Computed values

r²SCAN gives the ScRh<sub>3</sub>B(110) surface (No. 221) (terminated by 2 Rh, with ScRhB beneath) a work function φ of 4.2 eV.
r²SCAN predicts that the BaYPd<sub>2</sub>As<sub>2</sub>(01-12) surface (No. 164) (Pd-terminated, with As beneath) has a work function φ of 3.7 eV.
r²SCAN gives the La<sub>5</sub>Pd<sub>2</sub>O<sub>12</sub>(100) surface (No. 12) (terminated by 4 O, with 2 La beneath) a work function φ of 6.2 eV.
r²SCAN gives the Sc<sub>3</sub>Te(001) surface (No. 63) (ScTe-terminated, with Sc beneath) a work function φ of 3.2 eV.
r²SCAN predicts that the Zr<sub>8</sub>N<sub>5</sub>(101) surface (No. 115) (terminated by half a layer of Zr, with Zr<sub>2</sub>N<sub>2</sub> beneath) has a work function φ of 2.9 eV.
r²SCAN predicts that the (11-20) surface of TiNiGa (P-62m) (ending in 2 Ni (out of 3 Ni) over Ti) has a work function φ of 4.6 eV.
r²SCAN predicts that the Ca<sub>6</sub>GaN<sub>5</sub>(0001) surface (No. 193) (terminated by half a layer of Ca, with GaN<sub>3</sub> beneath) (remark: The ionisation energy lies outside the usual range, so it may be wrong) has a work function φ of 1.5 eV.
r²SCAN gives the HfCoSi(100) surface (No. 62) (terminated by half a layer of Hf, with Co beneath) a work function φ of 3.8 eV.
r²SCAN predicts that the YRh<sub>2</sub>GeSi(101) surface (No. 107) (terminated by half a layer of Y, with Rh beneath) has a work function φ of 3.5 eV.
r²SCAN gives the CaYAu<sub>2</sub>Ga<sub>4</sub>(001) surface (No. 38) (Ca-terminated, with 2 Ga beneath) a work function φ of 3.2 eV.
r²SCAN gives the (001) surface of ScVPt2Sn2 (Pmn21) (ending in half a plane of Pt over ScVSn2) a work function φ of 4.1 eV.
r²SCAN predicts that the CaPb<sub>3</sub>(110) surface (No. 221) (terminated by 2 Pb, with CaPb beneath) has a work function φ of 3.8 eV.
r²SCAN predicts that the SrMgGa<sub>3</sub>(001) surface (No. 119) (Ga-terminated, with MgGa beneath) has a work function φ of 4.4 eV.
r²SCAN predicts that the Zr<sub>4</sub>BN<sub>2</sub>(001) surface (No. 63) (Zr-terminated, with N beneath) has a work function φ of 3.4 eV.
r²SCAN gives the Hf<sub>5</sub>S<sub>8</sub>(0001) surface (No. 166) (terminated by half a layer of Hf, with 4 S beneath) a work function φ of 3.5 eV.
r²SCAN gives the LaMnSiN(001) surface (No. 129) (N-terminated, with La beneath) a work function φ of 2.3 eV.